Calculated properties

## MgZnSn<sub>4</sub>O<sub>10</sub> (space group Amm2, #38)
r2SCAN results
a: 10.26 Å
cell length b: 3.944 Å
c-axis length: 10.34 Å
crystallographic density D<sub>x</sub>: 5.752 g/cc
average nearest-neighbor distance ⟨d<sub>NN</sub>⟩: 2.012 Å
shortest Zn nearest-neighbour distance: 1.956 Å

## NbW2C2N (space group P3m1), +3% biaxial strain in the (0001) plane, other dimensions held
PET-OMat-S (machine-learned potential) results
elastic strain energy: 47.76 meV per atom
mean biaxial stress (tension positive): 21.98 GPa

## NiCuAl<sub>2</sub> (space group P4/mmm, #123), ε<sub>biax</sub> = +3.6% in the (001) plane
PBEsol results
density of electronic states g(E) within roughly 0.2 eV on either side of the Fermi level: 0.258 states/eV per atom
⟨v<sub>F</sub>⟩: 8.907 10⁵ m/s
elastic strain energy: 12.81 meV per atom

## AgCo (space group P-6m2, #187)
PBE results
total magnetic moment per atom: 0.83 μB/atom